Calculated properties

hafnium nitride iodide (HfNI) (Pmmn) by r²SCAN → VB1–VB2 splitting at the VBM 0.25 eV, minimum CB to CB+1 separation ΔE<sub>min</sub> around the CBM 1.53 eV, minimum VB1–VB2 splitting over states near the VBM 0.20 eV, average intralayer effective mass of electrons at the r²SCAN level 0.31 mₑ
Li<sub>3</sub>Br<sub>3</sub>(ClO<sub>2</sub>)<sub>2</sub> (C2) by r2SCAN+rVV10 (remark: without LO-TO splitting) → highest Γ-point phonon frequency 824 cm-1